DFT results

Q: What does HSE06 hybrid DFT give for NbPt3 (space group Pm-3m)?
A: The K<sub>0</sub> is 276 GPa.

Q: What does HSE06 hybrid DFT give for Sc2Te (space group I4/mmm)?
A: The K<sub>0</sub> is 77 GPa.

Q: What does PET-MAD-S 1.6 (machine-learned potential) give for tetragonal Rb<sub>2</sub>Mg<sub>2</sub>AsSb (space group P4mm, No. 99)?
A: The K<sub>0</sub> is 24 GPa.

Task: estimate the BEEF-vdW result for BaSnV2O8 (space group P-3m1).
Answer: K<sub>0</sub> 63 GPa

Q: What does r2SCAN+D3(BJ) give for trigonal HfTi<sub>3</sub>S<sub>3</sub>Se<sub>5</sub> (space group P3m1, No. 156)?
A: The K<sub>0</sub> is 38 GPa.

Q: What does PET-MAD-S 1.6+D3(BJ) (machine-learned potential) give for elpasolite Cs<sub>2</sub>NaLuBr<sub>6</sub> (space group Fm-3m, No. 225)?
A: The K<sub>0</sub> is 19 GPa.

Q: What does DFT (PBEsol) give for orthorhombic Ti<sub>3</sub>Ta<sub>2</sub>NbV<sub>3</sub>Ru<sub>3</sub> (space group Cmm2, No. 35)?
A: The K<sub>0</sub> is 208 GPa.

Task: estimate the PET-OMAD-S (machine-learned potential) result for Zr3Sc2Zn (space group P4/mmm).
Answer: K<sub>0</sub> 73 GPa

Task: estimate the PET-OMAD-S (machine-learned potential) result for trigonal Pt<sub>9</sub>CdIn<sub>2</sub> (space group P-3m1, No. 164).
Answer: K<sub>0</sub> 198 GPa

Q: What does DFT (PBEsol) give for orthorhombic InGa<sub>2</sub>Sb<sub>3</sub> (space group Cmc2<sub>1</sub>, No. 36)?
A: The K<sub>0</sub> is 48 GPa.

Task: estimate the PET-OMat-S (machine-learned potential) result for trigonal TiTa<sub>2</sub>W<sub>3</sub>N<sub>6</sub> (space group P3m1, No. 156).
Answer: K<sub>0</sub> 325 GPa

Task: estimate the MACE-MPA-0 (machine-learned potential) result for Sc3PtNi2 (space group P4/mmm).
Answer: K<sub>0</sub> 115 GPa